First-principles data

Within DFT (r2SCAN), monoclinic BaCaNb₄O₈ (barium calcium niobium oxide) (space group P2₁/m, monoclinic) is found to have a volume of 13.4 Å³ per atom.